{"formula": "gaseous Sn(CH3)2", "xc": "ωB97X-D3(BJ)", "dipole moment [D]": 0.45}